Ti2Pt2GeSi (R3m)
functional: DFT (PBEsol)
elastic Debye temperature: 348.7 K

Li2PRbSe4 (#121)
functional: DFT (PBEsol)
elastic Debye temperature: 208.7 K

Co3FeN2Ni2Zn2 (#69)
functional: PET-OMat-S (machine-learned potential)
elastic Debye temperature: 486.2 K

ordered CsLi2As0.5Sb0.5 (#25)
functional: HSEsol+SOC
elastic Debye temperature: 193.9 K

AlMnV (#107)
functional: HISS
elastic Debye temperature: 692.9 K

Pb2NH (P-3m1)
functional: vdW-DF2
elastic Debye temperature: 126.8 K

HfN2Sn3Zr4 (#69)
functional: DFT (PBEsol)
elastic Debye temperature: 318.0 K

ordered Mg0.5Cd0.5O (#122)
functional: DFT-LDA
elastic Debye temperature: 340.9 K

Al4NP3 (#38)
functional: DFT (PBEsol)
elastic Debye temperature: 563.9 K

AuBi3Ni (#11)
functional: DFT (PBEsol)
elastic Debye temperature: 142.4 K

CdKLiO2 (#156)
functional: DFT (PBEsol)
elastic Debye temperature: 373.4 K

IrMo2Rh (#123)
functional: DFT (PBEsol)
elastic Debye temperature: 491.9 K

LaY3 (P-6m2)
functional: DFT (PBEsol)
elastic Debye temperature: 201.4 K

ordered Cs1.5Rb0.5S (#115)
functional: optPBE-vdW
elastic Debye temperature: 122.1 K

CsLaTe2 (#194)
functional: DFT (PBEsol)
elastic Debye temperature: 156.5 K

ordered Ga0.5Al0.5BN2 (#8)
functional: SevenNet-l3i5 (machine-learned potential)
elastic Debye temperature: 776.1 K

ordered MgS0.25Se0.5Te0.25 (#115)
functional: r2SCAN meta-GGA
elastic Debye temperature: 257.9 K

LiMgPdSn-type CoCrFeGa
functional: DFT (PBEsol)
remark: doubtful
elastic Debye temperature: 483.2 K

GeO6Ti2 (#162)
functional: DFT (PBEsol)
elastic Debye temperature: 799.3 K

ordered Cs0.5Rb0.5LiSe (#99)
functional: SG4
elastic Debye temperature: 196.3 K

CoTe (#194)
functional: DFT (PBEsol)
elastic Debye temperature: 328.8 K

Bi8Pd3Rh (#12)
functional: PET-MAD-S 1.6 (machine-learned potential)
elastic Debye temperature: 98.97 K

PbSe4Sr3 (#123)
functional: DFT (PBEsol)
elastic Debye temperature: 241.1 K

La2O6PbTi (#148)
functional: DFT (PBEsol)
elastic Debye temperature: 330.4 K